First-principles data

BeSiO3 [P4_2/ncm, #138]; HSE06; V/N: 9 Å^3/atom
VMnB8 [C2/m, #12]; r2SCAN; formation energy: -0.3 eV/atom
KAgPdBr6 [R3, #146]; r2SCAN+rVV10; V/N: 29 Å^3/atom
BaBiF6 [C2]; r2SCAN+rVV10; formation energy: -3.1 eV/atom